orthorhombic Co2CrNi6 (Fmmm) by r2SCAN -> magnetization 0.47 T, spin polarization of the density of states at the Fermi level -67 %
monoclinic F5K3Rb2 (C2/m) by r2SCAN -> cell volume per atom 20.6 A^3/atom
monoclinic Bi2Na3NpSe6 (C2/m) by r2SCAN+rVV10 -> density-of-states mass of conduction electrons 1.5 m_0, Nc at 300 K 4.8e+19 per cm³, energy offset of the next same-spin conduction band 0.25 eV, hole effective mass 22 m_0, mdh* 11 m_0, effective density of states for holes at T = 300 K 9.3e+20 per cm³
monoclinic AuBa12Pt5 (C2/m) by r2SCAN+rVV10 -> mean Bader effective charge QB of Ba 0.86 e, mean Bader effective charge QB of Pt -1.77 e, mean Bader effective charge QB of Au -1.49 e
tetragonal AgPtSc2 (P4/mmm) by r2SCAN -> N(EF) with SOC 0.60 per eV per atom
tetragonal Br6Cl2FeLi6 (I4/mmm) by r2SCAN+U -> cell volume per atom 20.9 A^3/atom
orthorhombic BrGeI3 (Pmn21) by r2SCAN+rVV10 -> mean Bader effective charge QB of Ge 1.10 e, mean Bader effective charge QB of I -0.23 e, mean Bader effective charge QB of Br -0.41 e
TcI3Br (P21/m) by r2SCAN+rVV10 -> unsigned quadrupole coupling constant (QCC) of Br 229 MHz, highest NQR transition frequency for Br 114 MHz